Calculated properties

Calculations on the Cu_Sc substitutional defect at the Al3Sc(111)/Ru(0001) coincidence-lattice interface (substituting on the most open Sc site, one solute atom per 0.87 nm², matched at 3:13 surface cells, rotated by 16.1°, Ru strained by 2.7% and 2.7%) with r2SCAN (remark: not checked against measurements; an idealized interface, with no sites tried inside the Ru) yield an energy change on moving the solute from a substitutional site in bulk Al3Sc to the segregation site of -0.35 eV.

Calculations on the surface reaction Ru(dmpd)2* -> Ru(CH3C(CH)CHC(CH2)CH3)(dmpd)* + H* over the (10-15) facet of Ru precovered with 5.9 CO per nm² (1.69 nm² cell, dmpd: 2,4-dimethylpentadienyl) with harmonic transition-state theory on r²SCAN+rVV10//rev-vdW-DF2 (remark: the same calculation in rev-vdW-DF2 missed its lab check on clean surfaces' barriers; any barrier to entering the layer is left out; may be too fast, as any rise to the separated fragments isn't counted) yield a log₁₀ of the reaction probability per gas-surface collision at 300 °C, without blocking by the layer of 0.0.

Calculations on CHC(O)CCO(a) → CHC(C)O(a) + CO(a) on the iridium (100) surface with harmonic transition-state theory on rev-vdW-DF2 (remark: this method missed its lab check on barriers) yield a log10 of the rate constant of the forward reaction in s⁻¹ at 200 °C of 9.1, a log10 of the rate constant of the forward reaction in s⁻¹ at 300 °C of 9.9, a log10 of the rate constant of the forward reaction in s⁻¹ at 400 °C of 10.4 and a log10 of the reverse rate coefficient in s⁻¹ per surface site at 300 °C, for unit coverages of the reacting species of 2.2.

With PBEsol, we obtain for a 3-atom rhenium nucleus on the clean ZrN(100) surface (unreacted with the surface) (remark: the same calculation in r2SCAN+rVV10 missed its lab check) an energy of the heaped or upright form relative to the flat-lying form of 1.32 eV.

With r2SCAN, we obtain for a Ga atom (bonded to 4 O; 3.84 Å from the defect) at interstitial H (charge -1; as H on metal; nearest metals Zn at 1.6 Å, Zn at 1.7 Å, Zn at 2.8 Å, Ga at 3.0 Å and Zn at 3.1 Å) in amorphous gallium zinc oxide with an atomic Ga:Zn ratio of 2:1 (remark: such values missed their lab check; a learned potential made the glass; usually not the lowest form at this charge) a ⁷¹Ga quadrupole coupling C_Q (eQV_zz/h) of 12.9 MHz and a quadrupolar asymmetry parameter ηQ of 0.40.

Calculations on a C atom (bonded to 3 H and O; C-O 1.47 Å; one of 2 alike) of intact adsorbed SiPh(OMe)3 on a-Al2O3 (7.2 OH/nm²) (coverage 0.45 per nm²) with r²SCAN on r²SCAN+rVV10 geometries (remark: one small patch, and a learned potential made the glass; the surface is metastable, as it has a lower form) yield a ground-state QTAIM charge of C of 0.43 e, a Bader charge on core-ionised C, counting the hole's positive charge of -0.60 e and a ΔN_Bader of the adsorbate (core-hole state minus ground state, overestimates charge transfer) of 0.09.

Calculations on Mn on Al's site in CuAu-ordered GaAlAs2 (P-4m2) (an ordered alloy) with r²SCAN with HSE06 band edges (remark: less sure for a partly filled d or f shell; a charge may not be stable; this method missed its lab check) yield a (+1/0) charge transition level above the VBM of 0.15 eV, a (+1/0) charge transition level below the CBM of 1.69 eV, a (0/−1) charge transition level above the VBM of 0.33 eV and a (0/−1) charge transition level below the CBM of 1.52 eV.

With r²SCAN+rVV10, we obtain for the reaction N-Ti(NEtMe)3* + NH3 → N-Ti(NH2)(NEtMe)2* + HNEtMe (co-reactant's ligand exchange; following N-H* + Ti(NEtMe)4 → N-Ti(NEtMe)3* + HNEtMe; the grafted Ti is bonded to one N of the surface) on TiN(111) with a full monolayer of NH in the next-layer N positions (0.93 nm² cell) (remark: this method missed its lab check on barriers; a lower path may exist) a barrier height referenced to the adsorbed state of 1.79 eV, an ETS − E(separated reactants) of 1.43 eV, a reverse barrier from an intermediate of 2.40 eV and a maximum uphill energy along the full pathway through desorption, from any state to any later one of 1.79 eV.

Calculations on an O atom (in a molecule with no bond to the surface; bonded to C; accepting an H bond from O) of intact adsorbed butanal on α-cristobalite SiO2(101) with 2.4 OSiMe3 and 2.4 OH per nm² (coverage 0.61 per nm²) with r²SCAN ΔSCF on r²SCAN+rVV10 geometries (remark: not checked against measurements; one of several forms of this termination; at best metastable, as a reacted form is lower; less sure, as electrons probably drifted into a level that the hole pulls down) yield a core-level O 1s binding-energy shift (relative to O bonded to C in gaseous butanal) of -0.72 eV and a final-state (screening) part of the O 1s shift (relative to O bonded to C in gaseous butanal) of -1.23 eV.

With HSE06-D3(BJ)//r²SCAN+rVV10 with a CCSD(T) cluster correction, we obtain for the etch step (*N)2(*NH)SiCl + HF(g) + HF(g) → (*N)2SiClF + *NH2 + HF(g) (HF breaking the Si-N back bond (to *NH), with a second HF as the proton's relay) on Cl/NH-terminated β-Si3N4(0001) (6.0 Cl/nm², 6.0 NH/nm²) (1.50 nm² cell) (remark: not checked against measurements; the path runs on past a lower adduct) an E_rxn (non-interacting products minus non-interacting reactants) of 1.51 eV, an E(adsorbed products) − E(separated reactants) of 1.28 eV and an E_des of the gaseous product of 0.23 eV.

With r2SCAN, we obtain for a Ga atom (bonded to 4 O; to 5 O without the defect; 2.44 Å from the defect) at an O vacancy holding two H (charge 0; as two H on metals; the missing O was bonded to 3 Ga; nearest metals Ga at 1.9 Å, Ga at 2.1 Å, Ga at 2.6 Å, Ga at 3.0 Å and Ga at 3.4 Å) in amorphous gallium zinc oxide with an atomic Ga:Zn ratio of 5:1 (remark: not checked against measurements; a learned potential made the glass; with the core hole its sign may differ) an initial-state chemical shift of the Ga 1s binding energy from its mean in the defect-free film of -0.19 eV and an initial-state Ga 1s core-level shift (CLS) from the same atom's binding energy in the pristine structure of 0.28 eV.

With HSE06 on r²SCAN geometries, we obtain for an O atom (bonded to 2 In, 1 Ga and 1 Zn at 1.98 to 2.21 Å) in amorphous In-Ga-Zn oxide (In:Ga:Zn = 2:3:1) (defect-free, quenched sample 8) (remark: such values missed their lab check; a learned potential made the glass) a ¹⁷O quadrupole coupling C_Q (eQV_zz/h) of -2.78 MHz.

With G0W0@ωB97X-D3(BJ)//ωB97X-D3(BJ), we obtain for gaseous GaCl(OEt) (name: chloro(ethoxo)gallium) (remark: not checked against measurements) an IE of occupied level 19, numbered from the top with degenerate levels merged of 27.0 eV, an IE of occupied level 20, numbered from the top with degenerate levels merged of 27.0 eV and an IE of occupied level 21, numbered from the top with degenerate levels merged of 30.7 eV.

With PBEsol, we obtain for α-In2Se3-type monolayer GaInTe3 (Te-Ga-Te-In-Te, bottom to top) (the polar form is the one with its fourfold metal below, in the reversed form with its fourfold metal above, on the polar form's lattice) (remark: not checked against measurements) a valence band maximum with respect to the top-surface vacuum level of -4.619 eV and a conduction band minimum relative to the top vacuum level of -4.352 eV.

Calculations on an O atom (bonded to 3 In; to 3 In and 1 Ga without the defect; 2.35 Å from the defect) at an O vacancy (charge +2; the missing O was bonded to 4 In; nearest metals In at 2.1 Å, In at 2.2 Å, In at 2.4 Å, In at 2.6 Å and In at 3.5 Å) in amorphous indium gallium oxide with an atomic In:Ga ratio of 3:1 with r2SCAN (remark: such values missed their lab check; a learned potential made the glass; the structure isn't a minimum in HSE06) yield a ¹⁷O quadrupole coupling C_Q (eQV_zz/h) of 3.69 MHz and a quadrupolar asymmetry parameter ηQ of 0.44.

With DD-PBE0 on HSE06 geometries, we obtain for lutetium incorporated on the hafnium sublattice in monoclinic hafnium oxide (#14) (charge +1, spin 1, about C1 symmetry, nucleus: Hf with 7 O at 2.05 to 2.19 Å, 3.84 Å from the atom with the most spin) (remark: a lower, rearranged state exists; the isotropic part lacks core polarization) a ¹⁷⁷Hf isotropic hyperfine parameter a_iso of -9.98 MHz and a ¹⁷⁷Hf anisotropic hyperfine parameter b (A∥ = a + 2b) of 0.36 MHz.

With r2SCAN, we obtain for a Zn atom (neighbours O at 1.88, 1.98 and 2.01 Å; H at 1.68 Å; nearest metal Zn at 2.88 Å; 1.68 Å from the defect) at an O vacancy with two H 4.1 and 4.2 Å away (charge 0; as two H on metals; the missing O was bonded to 4 In; the metals nearest to the vacant site are In at 2.3 Å, In at 2.6 Å, In at 2.6 Å, In at 2.8 Å and Zn at 3.0 Å) in amorphous In-Zn oxide (In:Zn = 1:2) (remark: such values missed their lab check; a learned potential made the glass) a QCC C_Q for Zn-67 of 14.4 MHz and a quadrupolar asymmetry parameter ηQ of 0.68.

Calculations on a silver–vacancy defect pair (Ag_Zn–Vac_Zn) in wurtzite zinc oxide (net spin 1 μB at charge -2 and 0 μB at charge -3) with r2SCAN (remark: the pair isn't bound at some charges; one charge would lose its carrier to a band; such values missed their lab check) yield a reorganization energy in charge state -2, from the optimized geometry of charge state -3 of 0.70 eV, a Huang–Rhys factor in charge state -2, starting from the geometry of charge state -3 of 35, an effective phonon frequency ħΩ for charge state -2 in the -2/-3 configuration coordinate diagram of 16 meV, a reorganization energy in charge state -3, from the optimized geometry of charge state -2 of 0.72 eV, a Huang–Rhys factor in charge state -3, starting from the geometry of charge state -2 of 29 and an effective phonon frequency ħΩ for charge state -3 in the -2/-3 configuration coordinate diagram of 20 meV.

Calculations on Si2H6 adsorbed on Co/Si-terminated CoSi(100) precovered with 4.3 PF3 per nm² (1.17 nm² cell) with rev-vdW-DF2 (remark: this method missed its lab check on clean surfaces; an adsorbed state may be short-lived; it may split as it lands) yield an adsorption energy difference from the bare surface (positive if weaker) of 1.14 eV.

With r2SCAN, we obtain for germanium incorporated on the lanthanum sublattice in A-type lanthanum oxide (net spin 0 μB at charge +1 and 1 μB at charge 0) (remark: one charge is never the lowest (negative U); the host also self-traps holes; from an extrapolated curve; such barriers missed their lab check, and real ones can be far lower) an Eb (Marcus), hole capture, q = 0 of 0.36 eV.

Calculations on tungsten incorporated on the hafnium sublattice in HfZrO4 (HZO) (#7) (polar orthorhombic phase, Hf and Zr in alternate (001) planes, charge -2, spin 1, about C1 symmetry, nucleus: Zr with 7 O at 2.06 to 2.33 Å and 1 W at 2.87 Å, 2.87 Å from the atom with the most spin) with HSE06 (remark: hardly checked against measurements for such a metal; this charge is never the stable one; the isotropic part is numerically unsure by about 3 MHz; the isotropic part lacks core polarization) yield an a_iso(⁹¹Zr) of 0.42 MHz.

Calculations on InAlP2 in the P-4m2 structure with 6.25% substitution of In by Mg (6.8×10²⁰ cm⁻³) (ordered alloy, periodic array of neutral dopants, at the undoped r2SCAN lattice, no spin-orbit coupling) with r2SCAN (remark: not checked against measurements) yield a ΔEV on doping (host-core aligned) of 0.038 eV, a VBM spectral weight of 98 %, a Mg contribution to the valence band maximum of 0.4 %, a CBM shift upon doping, with host-core alignment of 0.057 eV, an unfolded weight at the conduction band edge Ec of 99 % and a Mg contribution to the conduction band minimum of 0.5 %.

Calculations on the band of the bend of OH bonded to Al and Zn (mixed with the bend of OH bonded to two Zn; the higher in wavenumber of 2 such; one mode per cell) at the reacting site after the step O-AlCl2* + H2O → O-AlCl(OH)* + HCl (earlier: AlCl3 monomer binds at O-H and loses Cl as HCl) on amorphous InGaZnO4 with a surface OH density of 6.9 nm⁻² (1.2 nm² cell) with r²SCAN+rVV10 (remark: not checked against measurements; one small patch, and a learned potential made the glass; noisy force constants; the product may have lower forms) yield an IIR per cell (E ⊥ surface) of 20 km/mol.

With HSE06-D3(BJ)//r²SCAN+rVV10 with a CCSD(T) cluster correction, we obtain for the etch step (*Si)SiCl3 → *SiCl + SiCl2(g) (SiCl2 leaving; once the site has reacted with 2 HCl) on Si(110), with one H on each top Si atom (1.25 nm² cell) (remark: not checked against measurements; may include the relief of strain in an etched pit; other bonds change too) a reaction energy with the products still on the surface, before desorption of -0.91 eV.